Computed values

According to HISS, the (001) surface of tetragonal ordered Ge₀.₈Si₀.₂ (space group I4₁/amd) (H-passivated thin film, t = 14.0 Å) has an ionisation energy of 5.14 eV.
According to PET-OMat-S (machine-learned potential), tetragonal Mg₄Hg₃SnS₆Te₂ (space group I4mm) has a G_VRH of 10.96 GPa, an aggregate Young's modulus Y (VRH) of 30.19 GPa, a highest phonon frequency at q = 0 for the cell used in the calculation of 345.3 cm-1, an E_mix (ref. Hg₂Mg₂S₃Te and Sn₂Mg₂S₃Te, both P4mm) of 16.78 meV atom⁻¹ and a VRH Poisson's ratio of 0.378.
At the LDA level, the (110) surface of VWGeSi3 (space group P4mm) (6.8 Å film) shows a WF of 4.52 eV.
According to PBEsol, a neutral H interstitial in ZrTi3Fe4 (space group P4/mmm) (32-atom cell, from the pure elements) has a defect formation energy of -0.13 eV.
According to r²SCAN-L, an isolated sheet of monoclinic ordered SnS₀.₂₅Se₁.₇₅ (space group Cm) (2-layer stack) has a calculated E_gap of 0.99 eV.
According to rev-vdW-DF2, HfP2O6ClF (space group P3m1) (remark: doubtful) has a me* of 1.02 mₑ.
At the PET-MAD-S 1.6 (machine-learned potential) level, tetragonal Zn₄Zr₅Sc (space group P4/mmm) (remark: doubtful: it relaxed to a cell whose proportions differ from the given one's by over 8%) shows an average volume per atom of 19.5 Å³/atom.
According to PBEsol, the Au(Zn) defect (next to 8 Mg and 4 Zn) in monoclinic ordered Mg₀.₆₂₅Zn₀.₃₇₅ (space group C2/m) (1/12 substitution) has a cell length a of 6.212 angstrom, a b lattice parameter of 6.205 angstrom, a unit-cell edge length c of 8.287 angstrom, a ⟨d⟩ from the doped site to its 12 NNs of 2.913 angstrom and a volume change per atom of -0.010 %.
According to r²SCAN, monoclinic B₅P₂AsSb₂ (space group C2) has a calculated largest energy gap near the Fermi level of 1.230 eV and a calculated HOMO-LUMO energy gap ΔEHL of 1.230 eV.
According to SCAN+rVV10, Ca2Y2Au3 (space group R-3m) has a mean density of states in a window of roughly ±0.2 eV centred on EF of 0.684 states/eV per atom.
At the r²SCAN0 level, orthorhombic ordered Sn₀.₁₂₅Ge₀.₆₂₅Si₀.₂₅ (space group Amm2) shows a calculated largest energy gap near the Fermi level of 1.072 eV and a calculated HOMO-LUMO energy gap ΔEHL of 1.072 eV.
At the rev-vdW-DF2 level, the (112̄0) surface of V₂CSn MAX phase (space group P6₃/mmc) (6.2-Å-thick slab) shows a calculated E_gap of 0.00 eV.
At the CAM-B3LYP level, the Au(In) defect in thortveitite-type In₂Ge₂O₇ (space group C2/m) (1/6 substitution) shows a calculated largest energy gap near the Fermi level of 5.078 eV and a calculated HOMO-LUMO energy gap ΔEHL of 5.078 eV. In experiments on undoped In2Ge2O7 (C2/m), the band gap is 4.43 eV.
At the r²SCAN level, a neutral In vacancy (site 2 of 3) in In6AlSb7 (space group I-4m2) (28-atom cell) shows an average nearest-neighbor outward relaxation at the defect site of -0.285 angstrom and a maximum host-atom displacement of 0.308 angstrom.
At the PBEsol level, In substituting for Sn (next to 2 Ge and 2 Sn) in SnGe3 (space group P-1) (1 in 8) shows a mean density of states in a window of roughly ±0.4 eV centred on EF of 0.124 states/eV per atom.
According to MS-B86bl, the Re(Ta) defect in wolframite TaInO₄ (1/4 substitution) (remark: doubtful: it includes the strain energy of another functional's geometry) has an energy of substitution of 6.13 eV.
At the r²SCAN level, monoclinic TaInO₃ (space group C2/m) shows a me* of 0.60 mₑ.
According to r²SCAN, triclinic NiHf₂P (space group P1̄) has a mean density of states in a window of roughly ±0.4 eV centred on EF of 0.571 states/eV per atom.
According to rev-vdW-DF2, monoclinic Sn₃TaS₆Se₂ (space group Pm) has a formation energy from the elements of -0.60 eV atom⁻¹.
At the HISS level, the (11-20) surface of TiNiAl2 (space group P3m1) (5.6 Å film) (remark: doubtful: it includes the strain energy of another functional's geometry) shows a surface formation energy of 1.56 J/m².
At the r²SCAN level, orthorhombic Mn₂ScC₂ (space group Fddd) shows a cell length a of 6.212 angstrom, a b lattice parameter of 7.979 angstrom, a unit-cell edge length c of 8.526 angstrom, a crystallographic density Dx of 5.622 g cm⁻³, an average distance from each atom to its closest neighbor of 1.969 angstrom and an average distance between Sc and its 10 nearest neighbours of 2.626 angstrom.
At the AM05 level, the La(Nb) defect in monoclinic NbKO₃ (space group Pm) (1/6 substitution) shows a net μ_spin per cell of 1.996 Bohr magnetons and a maximum atom-resolved spin moment of 0.700 Bohr magnetons.
At the optB86b-vdW level, the (010) surface of TaW3 (space group Immm) (9.0 Å film) shows a WF of 4.87 eV.
At the r²SCAN+rVV10 level, the (100) surface of tetragonal MnMgGe (space group P4/nmm) (5.7-Å-thick slab) (remark: doubtful) shows a WF of 4.25 eV.